Computed values

* orthorhombic AgNbO3 (Pbcm), (100) surface: r2SCAN meta-GGA surface energy γ 0.80 J m⁻²
* HgAsP (Pna2_1), (111) surface: r2SCAN meta-GGA (remark: may be polar) surface energy γ 0.44 J m⁻²
* BiMo3Te3 (Imma), (101) surface: r²SCAN+rVV10 surface energy γ 0.30 J m⁻²
* Sc6AlB8O3 (P-3m1), (0001) surface: r2SCAN meta-GGA surface energy γ 1.60 J m⁻²